According to r2SCAN meta-GGA, a Ru-on-Al substitution in wurtzite aluminium nitride (charge +1) has an on-site spring constant k_min of ruthenium in the most compliant direction of 13.0 eV/Å², an intermediate principal on-site spring constant k_mid of ruthenium of 26.5 eV/Å² and a maximum principal value of the onsite force-constant tensor Φii of the ruthenium atom of 26.5 eV/Å².